compound  system  functional  remark  binding energy E_b of the aluminum 2p3/2 level with respect to the vacuum level of the surface without adsorbates (calibrated to one measured line) [eV]
partially F-terminated AlN(0001) (three F to every four top Al atoms)  surface Al atom (bonded to F and 3 N; 1.7 Å below the adsorbate-free surface's top heavy atom; one of 2 alike) beside intact adsorbed MoO2Cl2, at a coverage of 1.00/nm²  r²SCAN ΔSCF on r²SCAN+rVV10 geometries  its lab check passed, but had no case like this; the slab has an unscreened polarization field; the slab's own field lowers the top's lines by roughly 0.55 eV against the substrate's; its calibration, in a metal, may not carry over; a bond of the surface opens  79.51
non-crystalline Al₂O₃ carrying 7.2 OH per nm² of surface  surface Al atom (bonded to 4 O, and to O of the adsorbate; 1.8 Å below the adsorbate-free surface's top heavy atom) beside intact adsorbed Hf(OiPr)4, at a coverage of 0.45/nm²  r²SCAN ΔSCF on r²SCAN+rVV10 geometries  its lab check passed, but had no case like this; one small patch, and a learned potential made the glass; the surface is metastable, as it has a lower form; its calibration, in a metal, may not carry over  79.50